We ran r²SCAN on the monoclinic β polymorph of Ga2O3 (C2/m) with Ga-site Re doping (site fraction 8.33%, dopant density 3.2×10²¹/cm³) (periodic array of neutral dopants, site beside 6 O, at the undoped r2SCAN lattice, site symmetry m) (remark: not checked against measurements) and found that its mean nearest-neighbor distance of Re is 2.066 Å, its shortest nearest-neighbor distance of Re is 2.015 Å, its longest nearest-neighbor distance of Re is 2.114 Å, its displacement of Re from the lattice site is 0.04 Å, its magnetic moment per dopant is 2.21 μB and its mean nearest-neighbor distance of the replaced atom in the undoped host is 1.998 Å.